DFT results

According to PET-MAD-S 1.6 (machine-learned potential), Mg3P2O8 in Cmce (-1% biaxial strain in the (001) plane) has a strain energy per atom of 1.551 meV per atom and an average in-plane stress (σ_xx + σ_yy)/2 (tensile > 0) of -2.593 GPa.